When a sheet of Re$_2$Se$_3$S (biaxial strain ε$_∥$ = +0.75%) is calculated with DFT-PBEsol (remark: doubtful), the ionization energy is 5.37 eV.

We ran DFT-PBEsol on Al$_2$PAs (space group R3m) and found that its enthalpy of formation is -0.50 eV/atom.

We ran DFT-PBEsol on RbPbI3 (space group Pnma) (remark: doubtful) and found that its m$_h$* (harmonic average over directions) is 0.829 mₑ.

When CoNi$_2$Cu (space group P2/m) is calculated with optB88-vdW, the density of electronic states g(E) within roughly 0.2 eV on either side of the Fermi level is 1.300 states/eV per atom, the ⟨v$_F$⟩ is 2.370 10⁵ m/s, the near-E$_F$ spin polarization is -71.42 % and the maximum local spin moment is 1.585 μB.